First-principles data

crystal, space group, case, method, remark, result
La₂IrPt₃Al₄, "P4̄m2, no. 115", -, DFT-r2SCAN, -, Ir-site Vzz 7.92 ×10²¹ V/m²; EFG asymmetry (Ir) 0.00
monoclinic silicon monoarsenide, "C2/m, no. 12", "vacant As site (Vac_As), site 4i at 0.35 0 0.95", DD-RSH-CAM, further charges may be stable, (+/0) charge transition level above the VBM 0.20 eV; (+/0) charge transition level below the CBM 1.38 eV; (0/−) charge transition level above the VBM 0.59 eV; (0/−) charge transition level below the CBM 0.99 eV
Pt₆CuZn₃, "P2₁/m, no. 11", -, DFT-r2SCAN, -, EFG asymmetry (Cu) 0.08
Ba₃Sc₂S₆, "I4/mmm, no. 139", -, r2SCAN with spin–orbit coupling, -, intrinsic carrier conc. (T = 600 K) 1.7e+14 cm⁻³
Na2PdC2, P-3m1, at 300 K, DFT-r2SCAN, -, median mean free path Λ of thermal energy carriers 18 nm; median phonon scattering time for heat-carrying modes 3.7 ps
TiMnCo, Imma, -, r2SCAN with spin–orbit coupling, -, Ti orbital magnetic moment (spin quantization axis along a) -0.020 Bohr magnetons; Mn orbital magnetic moment (spin quantization axis along a) 0.010 Bohr magnetons; Ti orbital magnetic moment (spin quantization axis along b) -0.025 Bohr magnetons; Mn orbital magnetic moment (spin quantization axis along b) 0.011 Bohr magnetons
Ni₂PtAu, "P4/nmm, no. 129", -, DFT-r2SCAN, -, Pt-site Vzz 3.33 ×10²¹ V/m²; EFG asymmetry (Pt) 0.00; Au-site Vzz 6.53 ×10²¹ V/m²; EFG asymmetry (Au) 0.00; magnitude of the Au quadrupole coupling constant 86.4 MHz; Au NQR frequency ν_NQR (highest line) 43.2 MHz
ordered Ge₀.₅Si₀.₅, "P6̄m2, no. 187", -, DFT-r2SCAN, signs depend on the cell's orientation, lattice contribution to the linear electro-optic coefficient r22 -0.01 pm/V
CuS₃O₉, "Cc, no. 9", -, DFT-r2SCAN, -, root mean square displacement (RMSD) of Cu along the crystallographic a axis at 298 K 0.119 Å; u_rms(Cu) along b at 298 K 0.114 Å; rms vibrational amplitude of copper in the c direction at 298 K 0.106 Å; root mean square displacement (RMSD) of S along the crystallographic a axis at 298 K 0.135 Å; u_rms(S) along b at 298 K 0.117 Å; rms vibrational amplitude of sulfur in the c direction at 298 K 0.136 Å
CdIn₄As₄Se, "R3m, no. 160", -, r2SCAN+rVV10, -, rms vibrational amplitude of cadmium in the c direction at 298 K 0.130 Å; u_rms of Cd perpendicular to c at 298 K 0.148 Å; rms vibrational amplitude of indium in the c direction at 298 K 0.121 Å; u_rms of In perpendicular to c at 298 K 0.118 Å; rms vibrational amplitude of arsenic in the c direction at 298 K 0.113 Å; u_rms of As perpendicular to c at 298 K 0.112 Å
MgIrSn, Pnma, -, DFT-r2SCAN, -, magnitude of the Ir quadrupole coupling constant 169 MHz; Ir NQR frequency ν_NQR (highest line) 88.5 MHz
Fe₆GaGe, "P4/mmm, no. 123", -, r2SCAN with spin–orbit coupling, -, magnetocrystalline anisotropy constant -1.06 MJ/m³; magnetic anisotropy energy (MAE) -0.11 meV per magnetic atom
Nb₃SeI₃Br₄, "P3m1, no. 156", -, r2SCAN+rVV10, -, rms vibrational amplitude of niobium in the c direction at 298 K 0.101 Å; u_rms of Nb perpendicular to c at 298 K 0.083 Å; rms vibrational amplitude of selenium in the c direction at 298 K 0.097 Å; u_rms of Se perpendicular to c at 298 K 0.093 Å; rms vibrational amplitude of iodine in the c direction at 298 K 0.122 Å; u_rms of I perpendicular to c at 298 K 0.096 Å
BiSeI, Pnma, -, HSE06 with spin–orbit coupling, -, intrinsic S at T = 600 K (DOS scattering model) -808 uV/K
YRu₃Ga₂, "P6/mmm, no. 191", -, r2SCAN with spin–orbit coupling, -, orbital moment μL of Y for spins parallel to the c axis -0.010 Bohr magnetons; orbital moment μL of Ru for spins parallel to the c axis 0.069 Bohr magnetons; orbital moment μL of Ga for spins parallel to the c axis -0.001 Bohr magnetons; Y orbital magnetic moment (spin quantization axis along a) -0.015 Bohr magnetons; Ru orbital magnetic moment (spin quantization axis along a) 0.061 Bohr magnetons; Ga orbital magnetic moment (spin quantization axis along a) -0.004 Bohr magnetons
ordered AgAlSe₀.₅S₁.₅, "C2, no. 5", vacant Al site (Vac_Al), DFT-HSE06, -, (−/2−) charge transition level above the VBM 1.72 eV; (−/2−) charge transition level below the CBM 1.19 eV
Ni₂AuZn₃, "P4/mmm, no. 123", 197Au Mössbauer spectrum, DFT-r2SCAN, -, quadrupolar splitting for Au 1.57 mm/s; Au-site Vzz 14.8 ×10²¹ V/m²; EFG asymmetry (Au) 0.00
Ta₂PtSe₇, "C2/m, no. 12", p-type conduction, r2SCAN with spin–orbit coupling, "The undoped crystal's own electrons and holes change the coefficient by 10 μV/K or more up to 10²⁰ per cm³ at 300 K, up to 10²¹ at 600 K and up to 10²¹ at 900 K, and the second set's often at heavier doping and lower temperature too. Those values, of which some even have their sign reversed, hang on the overlap, and on giving electrons and holes the same relaxation time. r2SCAN can close a real gap", 300 K Seebeck coefficient when doped to 1e+18 carriers per cubic centimeter -7 uV/K; 300 K Seebeck coefficient when doped to 1e+19 carriers per cubic centimeter -8 uV/K
Co4B6O13, I-43m, at 300 K, r2SCAN+U, -, four-phonon percentage of the total scattering rate of heat-carrying phonons 3
TbIr₃B₂, "P6/mmm, no. 191", 193Ir Mössbauer spectrum, DFT-r2SCAN, -, quadrupolar splitting for Ir 2.55 mm/s; Ir-site Vzz 16.0 ×10²¹ V/m²; EFG asymmetry (Ir) 0.46
KLi₄NbO₅, "P1̄, no. 2", "antisite Nb on the Li sublattice (Nb_Li), site 2i at 0.39 0.66 0.11, in the growth that favours it most", r2SCAN with HSE06 band edges, further charges may be stable, ΔEf(q = +3) with the Fermi energy at the VBM -6.64 eV; ΔEf(q = +2) with the Fermi energy at the VBM -3.09 eV; ΔEf(q = +1) with the Fermi energy at the VBM 0.40 eV; ΔEf(q = 0) with the Fermi energy at the VBM 4.51 eV; ΔEf(q = -1) with the Fermi energy at the VBM 9.12 eV; ΔEf(q = -2) with the Fermi energy at the VBM 14.30 eV
La6AuSn2, P-62m, -, DFT-r2SCAN, -, Au-site Vzz 5.71 ×10²¹ V/m²; EFG asymmetry (Au) 0.00; magnitude of the Au quadrupole coupling constant 75.5 MHz; Au NQR frequency ν_NQR (highest line) 37.8 MHz
La₂RhAl₄Ge₂, "I4/mmm, no. 139", -, DFT-r2SCAN, -, magnetization M 0.00 Bohr magnetons per atom
Zr₂OsPtSb₂, "I4̄2d, no. 122", 189Os Mössbauer spectrum, DFT-r2SCAN, -, Os Mössbauer isomer shift with respect to the ¹⁸⁹Ir source 0.11 mm/s; nuclear quadrupole coupling constant of osmium 0.79 mm/s; Os-site Vzz 1.11 ×10²¹ V/m²; EFG asymmetry (Os) 0.00